Computed values

When RhSF [P3m1] is calculated with r2SCAN+rVV10, the mean phonon frequency (Rh) is 205 cm-1, the mean phonon frequency (S) is 352 cm-1 and the mean phonon frequency (F) is 265 cm-1.
When CaFe$_{2}$PN [Cmcm] is calculated with DFT-r2SCAN, the mean phonon frequency is 295 cm-1, the Debye temperature of the mean phonon frequency is 566 K, the widest phonon gap is 311 cm-1, the zero point energy is 54.9 meV/atom and the isochoric specific heat at 298 K is 0.528 J/(g K).